First-principles data

Task: estimate the r2SCAN meta-GGA result for an O atom (bonded to 3 In and 1 Zn; to 1 In, 1 Ga and 1 Zn without the defect; 3.36 Å from the defect) at interstitial H (charge -1; as a hydroxyl; nearest metals Ga at 2.4 Å, Zn at 2.6 Å, Ga at 2.6 Å, Ga at 2.6 Å and In at 2.9 Å) in In-Ga-Zn oxide (amorphous, 2:1:1 metal atomic ratio) (remark: not checked against measurements; a learned potential made the glass; the structure isn't a minimum in HSE06; metals trap two of the electrons, and in HSE06 such forms are almost never as stable as charge +1; includes a lasting rearrangement of the glass; without the cell's charged background, about 0.2 eV higher per unit of positive charge; with the core hole its sign may differ).
Answer: O 1s binding energy shift in the initial-state approximation, relative to the O mean in the pristine film 0.04 eV and O 1s binding energy shift without final-state effects, relative to the same atom in the absence of the defect 0.02 eV

Task: estimate the r2SCAN on r2SCAN+rVV10 geometries result for a C atom (in C7H20NSi, which has no bond to the surface; bonded to 3 H and Si; C-Si 1.85 Å; one of 2 alike) of reacted SiMe3(NEt2) (turned into C7H20NSi (with H from the slab, with no bond to the surface)) on Ru(0001) surface with a monolayer of hydrogen adsorbed at fcc hollow sites (coverage 0.99 per nm²) (remark: other products may be lower).
Answer: ground-state partial charge on C from Bader analysis -0.83 e and max–min spread in initial-state C 1s chemical shifts among like atoms 0.12 eV